Calculated properties

When the B-H pair (B_Si–H_i) in sinoite (Si2N2O) (minimum-energy configuration at every charge state) is calculated with HSEsol (remark: the supercell may bias an open shell's anisotropy; not checked against measurements), the lowest principal value of the elastic dipole tensor for q = +1, E_F = E_VBM (positive = expansive) is -14.9 eV, the intermediate principal component of the defect elastic dipole in charge state +1, Fermi energy at the valence-band maximum, positive for a defect that expands the host is -10.8 eV and the largest principal value of the elastic dipole tensor in charge state +1 with the Fermi level at the VBM (positive for lattice expansion) is -8.3 eV. We ran r2SCAN+rVV10 on a Cl atom (bonded to 3 Cu of the surface) of reacted SiMe2Cl2 (split into C2H6ClSi (on Cu) and Cl (on Cu)) on bare Cu(111) slab (adsorption density 1.14 nm⁻²) (remark: other products may be lower) and found that its shortest Cl–Cu_surf bond distance is 2.38 Å, its longest Cl–Cu(surf) bond length is 2.39 Å and its vertical distance above the highest heavy atom of the adsorbate-free surface is 1.9 Å. We ran r2SCAN meta-GGA on a Zn atom (bonded to 4 O; 2.74 Å from the defect) at an O vacancy (charge 0; the missing O was bonded to 1 In and 3 Zn; nearest metals Zn at 1.5 Å, Zn at 1.7 Å, Zn at 1.7 Å, Zn at 2.7 Å and In at 3.0 Å) in amorphous In-Zn oxide (In:Zn = 1:1) (remark: not checked against measurements; a learned potential made the glass; it may ionize in a larger cell; includes a lasting rearrangement of the glass; with the core hole its sign may differ) and found that its initial-state Zn 1s core-level shift (CLS) from the mean Zn binding energy in the defect-free film is -0.22 eV and its Zn 1s binding energy shift in the initial-state approximation, relative to the same atom without the defect is -0.34 eV. We ran harmonic transition-state theory on r2SCAN+rVV10//rev-vdW-DF2 on the reaction Ir(MeCp)(chd)* → Ir(cyclo[CH2CHCHCHCHCH])(MeCp)* + H* on Ir(111) precovered with 1.2 (MeCp) per nm² (1.61 nm² cell, chd: 1,3-cyclohexadiene) (remark: the same calculation in rev-vdW-DF2 missed its lab check on clean surfaces' barriers; may be too fast, as any rise to the separated fragments isn't counted) and found that its log10 k_f(200 °C) in s⁻¹ is 9.2, its log10 k_f(300 °C) in s⁻¹ is 9.7 and its log10 k_f(400 °C) in s⁻¹ is 10.1. When the Mo(C6H6)(CO)3 crystal (molecular crystal, space group P21/m, Z = 2 in the primitive cell) is calculated with PBE0-D4//rev-vdW-DF2 (remark: the same calculation in rev-vdW-DF2 missed its lab check on differences between like compounds), the energy of sublimation in the static-lattice approximation is 105.1 kJ mol⁻¹, the molar sublimation enthalpy Δ_subH_m(298 K) is 98.0 kJ mol⁻¹ and the dispersion component (D4) of the static energy of sublimation is 84.8 kJ mol⁻¹. When the gas-phase EI fragmentation pathway ZrFCl2 + e⁻ → ZrFCl + Cl⁺ + 2e⁻ is calculated with CCSD(T)//ωB97X-D3(BJ) (remark: not checked against measurements), the 0 K thermochemical threshold energy is 18.27 eV. When CC(O)CHC(CF3)O adsorbed on Ru(0001) is calculated with optB88-vdW//rev-vdW-DF2 (remark: the same calculation in rev-vdW-DF2 missed its lab check), the E_f (vs. CH4(g), H2O(g), HF(g), H2(g)) is 7.00 eV. We ran r2SCAN+rVV10 on the polar Pca2₁ phase of HfO2 with 6.25 cat.% Al and compensating vacancies on 1.56% of O sites ((001) layer strained biaxially by -2%, random alloy modelled by a single Hf30Al2O63 SQS, no domain walls, long axis as 1 and polarization direction as 3, fluorite taken as the nonpolar reference) (remark: not checked against measurements) and found that its effective piezoelectric coefficient d33,f of a clamped film along the film normal is -1.14 pm/V. When atomic C on the Si-terminated C54-TiSi2(111) surface (axes a < b < c, 1.5 C atoms/nm², most stable site) is calculated with rev-vdW-DF2 (remark: the clean surface is partly reconstructed; a host atom moved far off its site), the largest host-lattice atomic displacement u_max is 1.22 Å and the elastic strain energy stored in the host lattice is 1.13 eV. When Sn on Ga's site next to a vacancy of Ga in InGaZnO4 in P2/m (Ga and Zn ordered in rows, charge -2, atom: Zn with 5 O at 1.97 to 2.08 Å, 3.1 Å from the defect) is calculated with HSE06 ΔSCF on r2SCAN geometries (remark: such values missed their lab check, which had only other elements), the Zn 2p core-electron binding energy shift (ΔCEBE) relative to the pristine lattice is -1.10 eV. When a Ga atom (bonded to 4 O; 3.38 Å from the defect) at an O vacancy holding two H (charge 0; as two H on metals; the missing O was bonded to 1 In, 2 Ga and 1 Zn; nearest metals Ga at 1.8 Å, Ga at 2.1 Å, In at 2.1 Å, Zn at 2.6 Å and Zn at 3.6 Å) in amorphous 1:2:1 indium-gallium-zinc oxide is calculated with HSE06 on r2SCAN geometries (remark: such values missed their lab check; a learned potential made the glass), the C_Q (e²qQ/h) of ⁷¹Ga is -8.3 MHz. When a freestanding 1.2 nm (110) film of CoAl in Pm-3m, No. 221 (6 layers of atoms, upper face decorated with ordered hydrogen adatoms at an areal density of 8.9 nm⁻²) is calculated with r2SCAN on rescaled PBEsol geometries, the Fermi-level DOS normalized per conductor atom is 0.487 states/(eV atom). We ran r2SCAN+rVV10 on one Mo atom on free-standing 1H-MoS2 single layer with one column of S (upper and lower) substituted by O (TS for passing through the sheet) and found that its shortest Mo–S distance d_min is 2.57 Å and its sheet distortion energy (E_dist) is 7.58 eV. We ran transition-state theory on r2SCAN+rVV10 on the reaction [C2H3O2]* + MoO2Br2 → Br* + [C2H3O2]MoO2Br* at a full inhibitor layer of acetic acid (bound by AcOH + OH* → C2H3O2* + H2O; 5.4 per nm²), less one molecule per cell, on amorphous Al2O3 with 7.2×10¹⁴ OH/cm² (cell footprint 1.11 nm², gas pressure set to 10 Pa) (remark: not checked against measurements; from a constrained structure, not a true saddle; one patch of a glass that a learned potential made; the constraint may raise the top; the reference layer relaxed to a lower form; the slab has a lower form; the top lies beyond the product, and no barrier on the way was located; with estimated vibrations) and found that its log10 of the pre-exponential factor for the reaction from the adsorbed state in s⁻¹ at 400 °C is 13.2. When the band of the bend of CH bonded to two C and Hf (mixed with the C-C stretch of CH bonded to two C and Hf; the 2nd highest in wavenumber of 5 such; 2 modes per cell) at the reacting site before the step O-H* + O-Hf(C5H5)(NMe2)2* → (O)2Hf(C5H5)(NMe2)* + HNMe2 (earlier: HfCp(NMe2)3 binds at O-H and loses NMe2 as HNMe2) on a-SiO2 surface at a coverage of 4.1 OH/nm² (computational cell 1.5 nm² in area) is calculated with r2SCAN+rVV10 (remark: one small patch, and a learned potential made the glass), the proportion of the band due to the named motion is 75 %. We ran r2SCAN-D4//ωB97X-D3(BJ) on gaseous RuHF3⁻ (quartet, anion of: trifluorohydridoruthenium) and found that its ΔE_elec (doublet − quartet) is 0.65 eV.